First-principles data

- a-SiO$_{2}$ terminated by OH at an areal density of 4.1 nm⁻², band of the antisymmetric Si-O stretch of OH bonded to Si (one mode per cell) at the reacting site before the step (O)2Hf(NEtMe)2* + H2O → (O)2Hf(NEtMe)(OH)* + HNEtMe (earlier: Hf(NEtMe)4 binds at O-H and loses NEtMe as HNEtMe, then the grafted group loses NEtMe as HNEtMe to another O-H), cell area 1.5 nm²: GGA-PBEsol (remark: such values missed their lab check in r2SCAN+rVV10; one small patch, and a learned potential made the glass) harmonic wavenumber 1011 cm-1
- β-Si$_{3}$N$_{4}$(0001) with NH$_{2}$ and NH coverages of 6.0 and 6.0 nm⁻², band of the rock of NH2 bonded to Si (3 modes per cell) at the reacting site before the step N-H* + Ru(EtCp)(dmpd) → N-Ru(EtCp)* + Hdmpd (dmpd = 2,4-dimethylpentadienyl), cell area 1.5 nm²: rev-vdW-DF2 (remark: such values missed their lab check in r2SCAN+rVV10) harmonic wavenumber (intensity-weighted mean) 863 cm-1
- HfO2 [Pca21], C on O's site next to Si on Hf's site, charge +4, at a 4-fold site of O, C1 symmetry, local vibrational mode: the 2nd highest of 5, mainly a stretch of O-C: PBEsol at r2SCAN's lattice (remark: its lab check passed, but had no case like this) harmonic wavenumber 1384 cm-1
- bare (0001)-oriented Ru, band of the bend of CH bonded to two C and two Ru (mixed with the bend of CH bonded to two C and Ru; the higher in wavenumber of 2 such; one mode per cell) at the reacting site after the step RuCp2 → Ru(C5H5)* + C5H5*, cell area 1.0 nm²: GGA-PBEsol (remark: such values missed their lab check in r2SCAN+rVV10; the product may have lower forms) harmonic wavenumber 865 cm-1